Relaxed structures from a DFT study of interstitial Cu at the threading edge (a-type) dislocation in ZnO (P63mc)

They can include metastable forms and reference structures, such as a clean host or a free molecule. Learned potentials proposed many of the starting structures, and made any amorphous part.

The defect in the dipole's cell (CuO340Zn340), relaxed in r2SCAN:
681
Lattice="27.3351 0 0 1.646 28.0585 -0.0001 0 0 10.4225" pbc="T T T"
Zn 19.618 0.173 0
Zn 22.982 0.196 0.014
Zn 26.441 0.36 0.009
Zn 2.56 0.546 0.003
Zn 6.122 14.889 0
Zn 1.484 17.51 0.012
Zn 4.554 17.68 0.01
Zn 7.679 17.747 0.003
Zn 24.052 20.105 0.049
Zn 27.145 20.29 0.039
Zn 2.914 20.449 0.027
Zn 6.079 20.542 0.01
Zn 9.264 20.554 0.001
Zn 28.381 23.119 0.021
Zn 4.351 23.254 0.015
Zn 7.654 23.311 0.003
Zn 22.932 25.454 0.029
Zn 26.439 25.695 0.029
Zn 2.548 25.868 0.022
Zn 5.951 26.002 0.007
Zn 25.188 23.003 0.212
O 21.398 19.76 1.801
O 11.998 8.878 1.947
O 6.222 9.237 1.937
O 9.16 9.257 1.932
O 19.79 11.307 1.946
O 22.889 11.281 1.95
O 16.732 11.476 1.946
O 13.726 11.703 1.947
O 4.596 11.962 1.947
O 10.777 11.989 1.94
O 7.684 12.113 1.948
O 21.34 14.111 1.93
O 24.4 14.186 1.943
O 18.308 14.283 1.932
O 15.318 14.539 1.943
O 12.326 14.77 1.947
O 22.864 16.926 1.92
O 19.852 17.053 1.906
O 16.895 17.374 1.936
O 13.883 17.575 1.948
O 18.55 20.212 1.937
O 15.522 20.376 1.946
O 20.734 22.844 1.899
O 17.479 23.05 1.935
O 19.624 0.151 1.993
O 22.988 0.157 2.006
O 16.213 0.296 1.981
O 26.437 0.325 1.998
O 2.557 0.521 1.992
O 12.779 0.505 1.979
O 5.984 0.682 1.991
O 9.367 0.677 1.986
O 17.954 2.921 1.979
O 21.31 2.875 1.983
O 24.679 2.918 1.986
O 0.776 3.069 1.984
O 14.553 3.07 1.976
O 4.233 3.283 1.987
O 11.115 3.292 1.982
O 7.679 3.48 1.999
O 19.66 5.636 1.97
O 22.979 5.626 1.972
O 16.332 5.722 1.967
O 26.323 5.698 1.973
O 2.387 5.867 1.973
O 12.955 5.894 1.968
O 5.849 6.17 1.986
O 9.501 6.195 1.984
O 21.331 8.433 1.958
O 18.159 8.5 1.956
O 24.512 8.469 1.961
O 27.659 8.609 1.961
O 15.034 8.658 1.954
O 3.376 8.847 1.953
O 25.969 11.405 1.955
O 1.644 11.657 1.956
O 27.386 14.477 1.956
O 3.044 14.731 1.96
O 6.116 14.9 1.959
O 9.249 14.911 1.955
O 25.81 17.292 1.951
O 1.485 17.52 1.975
O 4.551 17.689 1.972
O 10.809 17.711 1.957
O 7.68 17.751 1.965
O 24.159 20.147 1.983
O 27.18 20.301 1.995
O 2.924 20.458 1.989
O 6.082 20.542 1.976
O 12.421 20.493 1.957
O 9.262 20.553 1.967
O 28.395 23.118 1.998
O 4.359 23.248 1.99
O 14.217 23.195 1.959
O 7.653 23.304 1.979
O 10.939 23.285 1.969
O 22.944 25.417 2.033
O 19.496 25.584 1.992
O 26.426 25.641 2.017
O 2.544 25.844 2.006
O 16.058 25.8 1.973
O 5.95 25.988 1.991
O 9.314 26.026 1.983
O 12.672 25.963 1.976
O 25.1 22.892 2.141
Zn 22.917 18.738 2.532
Zn 19.838 18.87 2.543
Zn 19.621 2.042 2.602
Zn 23.001 2.054 2.608
Zn 16.217 2.18 2.597
Zn 26.43 2.212 2.608
Zn 2.553 2.405 2.606
Zn 12.784 2.389 2.596
Zn 5.998 2.574 2.604
Zn 9.358 2.569 2.6
Zn 17.976 4.798 2.595
Zn 21.316 4.751 2.599
Zn 24.665 4.797 2.6
Zn 0.722 4.944 2.6
Zn 14.606 4.944 2.592
Zn 4.172 5.154 2.602
Zn 11.175 5.164 2.597
Zn 7.679 5.383 2.603
Zn 19.725 7.5 2.597
Zn 22.931 7.492 2.599
Zn 16.547 7.578 2.594
Zn 26.127 7.557 2.6
Zn 1.933 7.689 2.599
Zn 13.436 7.713 2.592
Zn 4.956 7.883 2.597
Zn 10.426 7.902 2.593
Zn 21.331 10.287 2.594
Zn 24.468 10.322 2.598
Zn 18.206 10.353 2.591
Zn 15.147 10.51 2.59
Zn 27.561 10.461 2.599
Zn 3.237 10.694 2.592
Zn 12.141 10.725 2.584
Zn 6.183 11.063 2.606
Zn 9.198 11.081 2.602
Zn 22.892 13.125 2.587
Zn 19.769 13.15 2.581
Zn 25.991 13.25 2.594
Zn 16.724 13.324 2.581
Zn 1.643 13.509 2.595
Zn 13.734 13.556 2.583
Zn 4.636 13.798 2.605
Zn 10.743 13.825 2.596
Zn 7.687 13.944 2.608
Zn 21.315 15.941 2.565
Zn 24.458 16.017 2.582
Zn 18.265 16.12 2.57
Zn 27.4 16.326 2.6
Zn 15.31 16.392 2.58
Zn 3.078 16.572 2.613
Zn 12.3 16.615 2.593
Zn 6.137 16.742 2.612
Zn 9.234 16.754 2.605
Zn 25.731 19.142 2.589
Zn 16.962 19.226 2.575
Zn 1.44 19.361 2.631
Zn 13.932 19.426 2.588
Zn 4.533 19.539 2.617
Zn 7.678 19.604 2.608
Zn 10.826 19.563 2.599
Zn 21.745 21.417 2.599
Zn 18.998 22.03 2.575
Zn 15.809 22.218 2.578
Zn 2.75 22.311 2.622
Zn 12.558 22.35 2.589
Zn 6.023 22.402 2.61
Zn 9.294 22.414 2.6
Zn 21.165 24.667 2.601
Zn 17.716 24.904 2.582
Zn 28.208 24.979 2.632
Zn 4.286 25.118 2.615
Zn 14.325 25.061 2.588
Zn 7.643 25.173 2.606
Zn 10.979 25.153 2.597
Zn 22.946 27.348 2.616
Zn 19.525 27.47 2.602
Zn 26.401 27.535 2.621
Zn 2.525 27.726 2.615
Zn 16.09 27.678 2.594
Zn 12.68 27.843 2.596
Zn 5.955 27.869 2.607
Zn 9.321 27.904 2.604
Zn 26.862 22.106 2.669
Zn 24.74 24.79 2.668
Zn 7.698 8.38 2.774
Cu 23.992 21.905 3.331
O 22.429 21.553 4.442
O 10.443 7.898 4.547
O 12.136 10.725 4.55
O 9.179 11.031 4.548
O 19.763 13.149 4.542
O 22.897 13.123 4.548
O 16.72 13.324 4.547
O 21.315 15.936 4.518
O 24.476 16.005 4.54
O 18.285 16.137 4.533
O 15.312 16.385 4.55
O 22.916 18.715 4.485
O 19.947 18.93 4.496
O 17.011 19.22 4.544
O 19.621 2.054 4.591
O 23.003 2.071 4.596
O 16.22 2.19 4.585
O 26.43 2.234 4.594
O 2.55 2.423 4.594
O 12.787 2.4 4.586
O 5.992 2.572 4.597
O 9.363 2.565 4.594
O 17.978 4.811 4.576
O 21.316 4.764 4.579
O 24.663 4.814 4.581
O 0.72 4.963 4.581
O 14.61 4.957 4.575
O 4.174 5.169 4.588
O 11.172 5.178 4.585
O 7.676 5.339 4.604
O 19.727 7.506 4.564
O 22.93 7.499 4.566
O 16.553 7.581 4.559
O 26.125 7.563 4.565
O 1.931 7.693 4.56
O 13.444 7.713 4.554
O 4.949 7.883 4.552
O 7.705 8.064 4.608
O 21.331 10.289 4.557
O 24.472 10.322 4.561
O 18.203 10.351 4.554
O 15.145 10.506 4.554
O 27.569 10.454 4.562
O 3.248 10.692 4.557
O 6.206 11.011 4.552
O 26.005 13.24 4.557
O 1.663 13.498 4.563
O 13.723 13.549 4.551
O 4.655 13.777 4.562
O 10.728 13.805 4.554
O 7.688 13.92 4.56
O 27.425 16.31 4.569
O 3.09 16.564 4.576
O 12.294 16.603 4.558
O 6.143 16.731 4.572
O 9.231 16.742 4.566
O 25.784 19.111 4.564
O 1.435 19.365 4.6
O 13.953 19.418 4.56
O 4.531 19.535 4.587
O 7.679 19.599 4.577
O 10.833 19.556 4.569
O 19.211 21.999 4.569
O 15.875 22.209 4.571
O 2.727 22.314 4.61
O 12.579 22.347 4.575
O 6.017 22.404 4.592
O 9.298 22.414 4.582
O 21.204 24.645 4.608
O 17.743 24.88 4.581
O 28.2 24.982 4.627
O 4.28 25.125 4.604
O 14.339 25.059 4.579
O 7.642 25.18 4.592
O 10.983 25.157 4.584
O 22.953 27.355 4.613
O 19.535 27.468 4.598
O 26.4 27.554 4.612
O 2.52 27.742 4.605
O 16.099 27.68 4.586
O 12.686 27.847 4.587
O 5.95 27.879 4.597
O 9.322 27.911 4.592
O 26.784 22.126 4.653
O 24.753 24.778 4.659
Zn 9.453 6.235 5.149
Zn 19.62 0.177 5.216
Zn 22.985 0.194 5.221
Zn 16.214 0.312 5.205
Zn 26.445 0.365 5.224
Zn 2.562 0.548 5.216
Zn 12.783 0.52 5.202
Zn 5.986 0.691 5.21
Zn 9.372 0.683 5.205
Zn 17.95 2.941 5.201
Zn 21.307 2.897 5.208
Zn 24.68 2.944 5.207
Zn 0.781 3.097 5.205
Zn 14.551 3.088 5.196
Zn 4.24 3.306 5.202
Zn 11.113 3.312 5.195
Zn 7.681 3.46 5.202
Zn 19.656 5.645 5.195
Zn 22.979 5.637 5.198
Zn 16.324 5.729 5.185
Zn 26.328 5.707 5.192
Zn 2.406 5.876 5.177
Zn 12.936 5.9 5.169
Zn 5.893 6.203 5.155
Zn 21.33 8.432 5.198
Zn 18.159 8.496 5.194
Zn 24.512 8.465 5.2
Zn 15.039 8.649 5.191
Zn 27.658 8.598 5.199
Zn 3.37 8.84 5.197
Zn 12.013 8.872 5.19
Zn 6.243 9.192 5.209
Zn 9.153 9.214 5.204
Zn 19.785 11.302 5.194
Zn 22.891 11.274 5.199
Zn 25.976 11.391 5.203
Zn 16.729 11.471 5.191
Zn 1.652 11.642 5.201
Zn 13.724 11.693 5.19
Zn 4.612 11.938 5.201
Zn 10.767 11.967 5.194
Zn 7.686 12.094 5.208
Zn 21.335 14.102 5.188
Zn 24.412 14.167 5.199
Zn 18.304 14.287 5.182
Zn 15.308 14.528 5.186
Zn 27.405 14.453 5.204
Zn 3.061 14.714 5.209
Zn 12.316 14.755 5.196
Zn 6.125 14.889 5.212
Zn 9.247 14.9 5.207
Zn 22.869 16.898 5.159
Zn 19.871 17.084 5.162
Zn 25.835 17.249 5.215
Zn 16.894 17.364 5.184
Zn 1.501 17.506 5.224
Zn 13.88 17.563 5.197
Zn 4.563 17.682 5.223
Zn 7.685 17.747 5.216
Zn 10.808 17.704 5.208
Zn 21.495 19.834 5.208
Zn 18.594 20.189 5.174
Zn 15.549 20.361 5.197
Zn 2.935 20.457 5.239
Zn 6.089 20.544 5.225
Zn 12.435 20.489 5.205
Zn 9.27 20.554 5.214
Zn 20.968 22.794 5.241
Zn 17.578 23.019 5.208
Zn 14.255 23.191 5.201
Zn 4.359 23.259 5.232
Zn 7.659 23.313 5.217
Zn 10.955 23.289 5.208
Zn 22.944 25.466 5.245
Zn 19.508 25.586 5.207
Zn 16.075 25.801 5.2
Zn 2.552 25.872 5.232
Zn 5.954 26.004 5.219
Zn 9.32 26.037 5.21
Zn 12.682 25.969 5.203
Zn 24.204 19.937 5.279
Zn 27.186 20.285 5.272
Zn 28.401 23.133 5.281
Zn 26.452 25.704 5.271
Zn 25.169 23.002 5.362
O 6.221 9.238 7.149
O 9.16 9.256 7.144
O 21.339 14.112 7.14
O 18.315 14.298 7.145
O 22.855 16.918 7.102
O 19.873 17.088 7.116
O 21.446 19.917 7.123
O 18.574 20.209 7.128
O 19.625 0.15 7.208
O 22.989 0.168 7.213
O 16.224 0.28 7.196
O 26.433 0.321 7.212
O 2.554 0.515 7.205
O 12.788 0.494 7.192
O 5.984 0.678 7.203
O 9.371 0.672 7.198
O 17.953 2.92 7.19
O 21.308 2.877 7.195
O 24.681 2.921 7.197
O 0.776 3.068 7.196
O 14.557 3.064 7.188
O 4.233 3.28 7.199
O 11.118 3.287 7.194
O 7.68 3.477 7.211
O 19.658 5.636 7.181
O 22.979 5.627 7.184
O 16.331 5.722 7.179
O 26.324 5.699 7.185
O 2.387 5.867 7.185
O 12.957 5.892 7.179
O 5.848 6.17 7.197
O 9.503 6.193 7.195
O 21.331 8.434 7.17
O 18.158 8.501 7.167
O 24.512 8.47 7.172
O 27.659 8.612 7.172
O 15.035 8.66 7.165
O 3.375 8.849 7.166
O 11.998 8.878 7.159
O 19.79 11.309 7.157
O 22.889 11.283 7.161
O 25.968 11.41 7.167
O 16.734 11.482 7.158
O 1.642 11.663 7.169
O 13.726 11.705 7.158
O 4.595 11.965 7.158
O 10.778 11.99 7.152
O 7.683 12.114 7.16
O 24.398 14.193 7.154
O 15.319 14.543 7.155
O 27.379 14.49 7.172
O 3.039 14.737 7.172
O 12.327 14.772 7.159
O 6.114 14.902 7.171
O 9.249 14.912 7.166
O 25.786 17.325 7.181
O 16.902 17.381 7.15
O 1.47 17.531 7.187
O 13.888 17.577 7.161
O 4.545 17.691 7.185
O 10.811 17.712 7.17
O 7.678 17.753 7.178
O 24.09 20.154 7.169
O 27.122 20.31 7.225
O 15.544 20.372 7.158
O 2.903 20.454 7.201
O 6.074 20.54 7.19
O 12.432 20.492 7.169
O 9.263 20.552 7.179
O 21.063 22.732 7.214
O 24.95 22.878 7.241
O 17.611 22.999 7.183
O 28.325 23.089 7.25
O 4.335 23.237 7.207
O 14.262 23.179 7.178
O 7.65 23.3 7.193
O 10.953 23.279 7.184
O 22.955 25.443 7.242
O 19.533 25.544 7.199
O 2.534 25.832 7.216
O 16.085 25.774 7.186
O 5.946 25.981 7.204
O 9.317 26.021 7.195
O 12.683 25.952 7.188
O 26.411 25.634 7.253
Zn 19.9 18.92 7.745
Zn 19.619 2.04 7.814
Zn 23.002 2.059 7.819
Zn 16.221 2.167 7.808
Zn 26.43 2.209 7.819
Zn 2.551 2.401 7.817
Zn 12.788 2.38 7.807
Zn 5.998 2.571 7.815
Zn 9.36 2.565 7.811
Zn 17.975 4.797 7.807
Zn 21.315 4.753 7.81
Zn 24.666 4.799 7.812
Zn 0.723 4.943 7.811
Zn 14.607 4.94 7.803
Zn 4.171 5.152 7.814
Zn 11.177 5.161 7.808
Zn 7.679 5.381 7.814
Zn 19.725 7.501 7.808
Zn 22.931 7.493 7.81
Zn 16.547 7.578 7.805
Zn 26.128 7.558 7.812
Zn 1.933 7.69 7.811
Zn 13.436 7.712 7.803
Zn 4.956 7.884 7.809
Zn 10.425 7.9 7.804
Zn 21.331 10.289 7.805
Zn 24.468 10.324 7.809
Zn 18.206 10.354 7.802
Zn 15.149 10.514 7.8
Zn 27.56 10.463 7.811
Zn 3.235 10.697 7.803
Zn 12.142 10.726 7.795
Zn 6.181 11.065 7.817
Zn 9.198 11.081 7.813
Zn 22.892 13.127 7.798
Zn 19.767 13.152 7.792
Zn 16.73 13.333 7.791
Zn 25.987 13.254 7.807
Zn 1.638 13.517 7.808
Zn 13.736 13.559 7.794
Zn 4.632 13.802 7.815
Zn 10.744 13.827 7.808
Zn 7.686 13.946 7.819
Zn 21.311 15.94 7.777
Zn 24.445 16.023 7.799
Zn 18.287 16.142 7.778
Zn 27.383 16.343 7.816
Zn 15.319 16.397 7.792
Zn 3.065 16.581 7.822
Zn 12.304 16.618 7.805
Zn 6.132 16.745 7.823
Zn 9.234 16.757 7.816
Zn 22.858 18.704 7.763
Zn 16.997 19.235 7.791
Zn 1.399 19.379 7.838
Zn 13.95 19.431 7.799
Zn 4.517 19.543 7.829
Zn 7.675 19.607 7.82
Zn 10.832 19.566 7.809
Zn 22.604 21.496 7.776
Zn 19.24 21.973 7.753
Zn 26.657 22.133 7.835
Zn 15.886 22.212 7.777
Zn 2.707 22.307 7.83
Zn 12.584 22.349 7.797
Zn 6.012 22.402 7.82
Zn 9.299 22.414 7.81
Zn 21.215 24.633 7.81
Zn 17.748 24.872 7.797
Zn 28.194 24.966 7.843
Zn 4.279 25.111 7.826
Zn 10.984 25.149 7.809
Zn 14.34 25.051 7.799
Zn 7.643 25.17 7.818
Zn 19.537 27.441 7.811
Zn 22.955 27.352 7.83
Zn 26.392 27.528 7.831
Zn 2.52 27.716 7.826
Zn 16.099 27.658 7.804
Zn 12.685 27.835 7.807
Zn 5.953 27.864 7.819
Zn 9.323 27.9 7.816
Zn 25.672 19.176 7.858
Zn 24.715 24.7 7.862
Zn 7.697 8.383 7.986
O 21.313 15.931 9.731
O 18.277 16.128 9.739
O 22.895 18.697 9.698
O 19.891 18.905 9.702
O 19.622 2.052 9.803
O 23.002 2.07 9.808
O 16.221 2.188 9.796
O 26.428 2.231 9.805
O 2.549 2.422 9.805
O 12.787 2.399 9.796
O 5.992 2.572 9.808
O 9.363 2.565 9.804
O 17.978 4.809 9.788
O 21.316 4.764 9.791
O 24.664 4.814 9.792
O 0.72 4.962 9.793
O 14.61 4.955 9.786
O 4.173 5.17 9.799
O 11.172 5.177 9.795
O 7.676 5.339 9.815
O 19.727 7.506 9.775
O 22.931 7.499 9.777
O 16.553 7.58 9.77
O 26.125 7.564 9.777
O 1.93 7.694 9.772
O 13.443 7.712 9.765
O 4.947 7.884 9.763
O 10.441 7.898 9.758
O 7.703 8.065 9.82
O 21.331 10.289 9.768
O 24.473 10.323 9.772
O 18.203 10.35 9.765
O 15.143 10.504 9.765
O 27.568 10.458 9.773
O 3.243 10.696 9.769
O 12.135 10.724 9.761
O 6.204 11.012 9.763
O 9.178 11.03 9.759
O 19.762 13.145 9.752
O 22.897 13.122 9.759
O 26.001 13.246 9.768
O 16.717 13.32 9.756
O 1.651 13.509 9.775
O 13.721 13.547 9.763
O 4.649 13.779 9.773
O 10.726 13.805 9.765
O 7.686 13.921 9.771
O 24.458 16.012 9.753
O 27.389 16.338 9.783
O 15.307 16.383 9.761
O 3.075 16.568 9.787
O 12.291 16.603 9.769
O 6.136 16.731 9.783
O 9.226 16.742 9.777
O 16.995 19.221 9.762
O 25.67 19.187 9.817
O 1.401 19.369 9.808
O 13.944 19.417 9.771
O 4.517 19.534 9.798
O 7.672 19.599 9.788
O 10.827 19.556 9.779
O 22.53 21.511 9.792
O 19.202 21.978 9.758
O 15.867 22.208 9.771
O 2.719 22.305 9.817
O 12.575 22.347 9.782
O 6.011 22.403 9.801
O 9.295 22.414 9.791
O 21.204 24.642 9.82
O 17.745 24.886 9.792
O 28.195 24.981 9.838
O 4.275 25.123 9.815
O 14.338 25.062 9.789
O 7.64 25.18 9.802
O 10.982 25.158 9.794
O 22.957 27.346 9.832
O 19.536 27.46 9.805
O 26.392 27.55 9.825
O 2.517 27.739 9.815
O 16.099 27.679 9.795
O 12.685 27.847 9.797
O 5.948 27.877 9.808
O 9.321 27.911 9.803
O 26.72 22.133 9.852
O 24.729 24.711 9.887
Zn 21.439 19.874 10.263
Zn 20.996 22.746 10.327
Zn 16.216 0.308 10.412
Zn 12.783 0.519 10.411
Zn 5.985 0.691 10.421
Zn 9.372 0.683 10.415
Zn 17.95 2.939 10.412
Zn 21.306 2.897 10.418
Zn 24.68 2.944 10.418
Zn 0.78 3.096 10.416
Zn 14.552 3.086 10.406
Zn 4.239 3.305 10.412
Zn 11.113 3.311 10.405
Zn 7.681 3.46 10.412
Zn 19.656 5.644 10.406
Zn 22.979 5.637 10.409
Zn 16.324 5.727 10.396
Zn 26.329 5.708 10.403
Zn 2.406 5.877 10.388
Zn 12.937 5.899 10.38
Zn 5.893 6.204 10.365
Zn 9.453 6.234 10.36
Zn 21.33 8.432 10.408
Zn 18.159 8.495 10.405
Zn 24.512 8.466 10.411
Zn 15.039 8.647 10.402
Zn 27.658 8.601 10.41
Zn 3.368 8.843 10.407
Zn 12.012 8.871 10.401
Zn 6.241 9.193 10.42
Zn 9.152 9.214 10.415
Zn 19.785 11.3 10.406
Zn 22.891 11.274 10.411
Zn 25.975 11.397 10.414
Zn 16.728 11.469 10.401
Zn 1.647 11.651 10.41
Zn 13.723 11.692 10.401
Zn 4.61 11.94 10.412
Zn 10.766 11.967 10.405
Zn 7.685 12.094 10.419
Zn 21.334 14.099 10.399
Zn 24.408 14.175 10.409
Zn 18.301 14.283 10.391
Zn 15.306 14.526 10.397
Zn 27.392 14.475 10.409
Zn 3.056 14.717 10.42
Zn 12.314 14.755 10.407
Zn 9.245 14.9 10.417
Zn 22.854 16.908 10.398
Zn 19.865 17.072 10.373
Zn 25.789 17.303 10.405
Zn 16.892 17.361 10.389
Zn 13.877 17.563 10.406
Zn 10.805 17.704 10.417
Zn 18.575 20.192 10.392
Zn 15.536 20.368 10.404
Zn 12.428 20.491 10.414
Zn 17.584 23.011 10.373
Zn 14.254 23.191 10.403
Zn 10.952 23.289 10.415
Zn 19.513 25.576 10.421
Zn 16.076 25.8 10.41
Zn 9.318 26.036 10.421
Zn 12.681 25.97 10.413
